{"compound": "BeZnSi2As4", "space_group": "I-4", "method": "Boltzmann equation in r²SCAN", "r2SCAN BTE coherent share of κ_lat at room temperature [%]": 0.15, "κ_L,max/κ_L,min at room temperature (r2SCAN, BTE)": 1.11, "lattice thermal conductivity along the least conductive direction at room temperature (BTE, r2SCAN) [W/m·K]": 36.43, "⟨Γ/ω⟩ (phonon BTE, r2SCAN, 300 K) [%]": 0.41, "average lattice thermal conductivity at room temperature (r2SCAN) [W/m·K]": 39.1}
{"compound": "KTbO₂", "space_group": "No. 166", "method": "HSE06", "ε_∞": 3.24, "lowest Γ-point optical vibrational wavenumber [cm-1]": 97, "maximum zone-center phonon frequency with LO-TO splitting [cm-1]": 524}